| formula | symmetry | system | functional | remark | distance from Pt to C (the nearest C) [Å] | stretching force constant between Pt and C (the nearest C) [eV/Å²] | distance from Pt to C (the 2nd to 3rd nearest C) [Å] | stretching force constant between Pt and C (the 2nd to 3rd nearest C) [eV/Å²] | distance from Pt to Si (the 2 nearest Si) [Å] | stretching force constant between Pt and Si (the 2 nearest Si) [eV/Å²] |
|---|---|---|---|---|---|---|---|---|---|---|
| 3C-SiC | F-43m | interstitial Pt, charge +2 | PBEsol | from a small supercell, whose images affect the defect strongly | 1.87 | 25.4 | 2.15 | 9.6 | 2.20 | 16.2 |